Calculated properties

With PBEsol, we obtain for LaYCo2Ni6B2 (P6/mmm) a maximum local magnetic moment of 1.23 μ_B, a saturation magnetisation μ_0M_s of 0.00 T, an unsigned degree of spin polarisation at EF of 0.00 % and a FM stabilisation energy against the most favourable competing order of -13 meV per magnetic atom.
With r²SCAN+U, we obtain for Mn2FeRuO6 (R-3) a maximum local magnetic moment of 3.96 μ_B and a saturation magnetisation μ_0M_s of 0.22 T.
Calculations on Co18Ni8Sn (Im-3m) with r2SCAN yield a maximum local magnetic moment of 2.09 μ_B, a saturation magnetisation μ_0M_s of 1.53 T, an unsigned degree of spin polarisation at EF of 64 % and a FM stabilisation energy against the most favourable competing order of 60 meV per magnetic atom.
Calculations on CuSnO3 (copper metastannate) (R-3c) with r²SCAN+rVV10 yield a maximum local magnetic moment of 0.65 μ_B, a saturation magnetisation μ_0M_s of 0.00 T and a FM stabilisation energy against the most favourable competing order of -2 meV per magnetic atom.
Calculations on SrMn2PtTe6 (C2/m) with r2SCAN yield a maximum local magnetic moment of 4.19 μ_B, a saturation magnetisation μ_0M_s of 0.31 T, an unsigned degree of spin polarisation at EF of 96 % and a FM stabilisation energy against the most favourable competing order of 11 meV per magnetic atom.
With r2SCAN, we obtain for HfFeCu2 (P1) (remark: the magnetic order is undecided) a maximum local magnetic moment of 2.52 μ_B, a saturation magnetisation μ_0M_s of 0.39 T, an unsigned degree of spin polarisation at EF of 2 % and a FM stabilisation energy against the most favourable competing order of 0.0 meV per magnetic atom.
With PBEsol, we obtain for MnTh2N4 (I4/mmm) a maximum local magnetic moment of 1.81 μ_B, a saturation magnetisation μ_0M_s of 0.00 T, an unsigned degree of spin polarisation at EF of 0.00 % and a FM stabilisation energy against the most favourable competing order of -332 meV per magnetic atom.
Calculations on La4Co3GeC3 (Pm-3n) with r2SCAN yield a maximum local magnetic moment of 1.46 μ_B, a saturation magnetisation μ_0M_s of 0.00 T, an unsigned degree of spin polarisation at EF of 0.00 % and a FM stabilisation energy against the most favourable competing order of -107 meV per magnetic atom.
With r²SCAN+U, we obtain for MnFe3F12 (C2/c) a maximum local magnetic moment of 4.07 μ_B, a saturation magnetisation μ_0M_s of 0.00 T and a FM stabilisation energy against the most favourable competing order of -96 meV per magnetic atom.
Calculations on CuVF4 (P21/c) with r²SCAN+U yield a maximum local magnetic moment of 1.89 μ_B, a saturation magnetisation μ_0M_s of 0.33 T, an unsigned degree of spin polarisation at EF of 100 % and a FM stabilisation energy against the most favourable competing order of -20 meV per magnetic atom.
With r²SCAN+rVV10, we obtain for CuMn4SbTe3 (Cm) a maximum local magnetic moment of 4.17 μ_B, a saturation magnetisation μ_0M_s of 0.00 T and a FM stabilisation energy against the most favourable competing order of -330 meV per magnetic atom.
With r²SCAN+U, we obtain for NiPtGeO5 (P-1) a maximum local magnetic moment of 1.65 μ_B, a saturation magnetisation μ_0M_s of 0.00 T and a FM stabilisation energy against the most favourable competing order of -1 meV per magnetic atom.
Calculations on KTcPO5 (C2) with HSE06 yield a maximum local magnetic moment of 1.35 μ_B, a saturation magnetisation μ_0M_s of 0.00 T and a FM stabilisation energy against the most favourable competing order of -317 meV per magnetic atom.
With r2SCAN, we obtain for SrSc2IrO6 (P21/c) a maximum local magnetic moment of 0.51 μ_B, a saturation magnetisation μ_0M_s of 0.00 T and a FM stabilisation energy against the most favourable competing order of -2 meV per magnetic atom.
Calculations on Cu2O3 (copper sesquioxide) (R-3c) with r2SCAN yield a maximum local magnetic moment of 0.83 μ_B, a saturation magnetisation μ_0M_s of 0.00 T and a FM stabilisation energy against the most favourable competing order of -135.5 meV per magnetic atom.
With r2SCAN, we obtain for WCr3Pt4 (C2/m) a maximum local magnetic moment of 3.19 μ_B, a saturation magnetisation μ_0M_s of 0.18 T and an unsigned degree of spin polarisation at EF of 14 %.